We ran PBE+D3(BJ) on a two-dimensional structure of La₂C₂IBr (space group Cm) (2 layers) and found that its mean nearest-neighbour distance is 2.321 Å, its thickness between the outermost atoms is 17.53 Å and its mean interlayer d-spacing is 10.37 Å. When the (11-20) surface of Ge6SiC (space group P3m1) (7.6 Å film) is calculated with PBEsol, the mean nearest-neighbour distance is 2.233 Å, the separation of the film's two opposite outermost atomic planes is 6.963 Å and the minimum interatomic distance is 1.882 Å.